{"compound": "aluminum nitride", "system": "Y_Al–N_i pair, charge +2, C1 symmetry, atom: the defect's N, with 1 N, 1 Al and 1 Y as neighbours", "method": "r2SCAN", "on-site IFC along the stiffest principal axis (rest of the lattice fixed) [eV/Å²]": 88.0, "on-site force constant along the intermediate principal axis (all other atoms fixed) [eV/Å²]": 11.4, "self-force constant along the softest principal axis with the rest of the lattice frozen [eV/Å²]": 4.93}